DFT results

## (101)-oriented α-cristobalite SiO2 with a single-silanol surface concentration of 4.9 × 10¹⁴ cm⁻², O atom (in C3H10NOSi; bonded to H and Si; accepting an H bond from O, donating an H bond to O) of the adsorbed product of the step O-SiMe2(NMe2)* + H2O → O-SiMe(NMe2)(OH)* + CH4 (earlier: SiMe2(NMe2)2 binds at O-H and loses NMe2 as HNMe2), coverage 0.61 per nm²
r²SCAN+rVV10 results
remark: the product may have lower forms
bond length O-H: 0.97 Å
bond length O-Si: 1.65 Å
hydrogen-bond length from H to its acceptor (accepted from O): 1.80 Å
hydrogen-bond length from H to its acceptor (donated to O): 1.91 Å
height above the adsorbate-free surface's top heavy atom: 1.1 Å

## hydroxylated monoclinic HfO2(-111), with 2.3 terminal OH and 2.3 bridging OH per nm², O atom (bonded to H and C, and to Hf of the surface; donating an H bond to O) of intact adsorbed iPrOH, coverage 0.76 per nm²
r²SCAN+rVV10 results
bond length O-H: 1.01 Å
bond length O-C: 1.45 Å
bond length O-Hf (to the surface): 2.26 Å
hydrogen-bond length from H to its acceptor (donated to O): 1.63 Å
height above the adsorbate-free surface's top heavy atom: 0.4 Å

## hydroxyl-covered (0001) face of alpha-Al2O3 bearing 15.3 bridged OH groups per square nanometre, O atom (in C3H8AlO2; bonded to H and Al) of the adsorbed product of the step O-AlMe(OiPr)* + H2O → O-Al(OH)(OiPr)* + CH4 (earlier: AlMe2(OiPr) monomer binds at O-H and loses Me as CH4), coverage 0.73 per nm²
r²SCAN+rVV10 results
remark: the product may have lower forms
bond length O-H: 0.96 Å
bond length O-Al: 1.74 Å
height above the adsorbate-free surface's top heavy atom: 2.5 Å

## Si(100)-(2×1) with every dimer capped by one OH and one H, the OH groups aligned on one side of the row, O atom (in C3H6O2; bonded to H and C) of reacted EtCOOH (inserted into a surface Si-Si bond), coverage 0.85 per nm²
r²SCAN+rVV10 results
remark: other products may be lower
bond length O-H: 0.97 Å
bond length O-C: 1.44 Å
height above the adsorbate-free surface's top heavy atom: 0.2 Å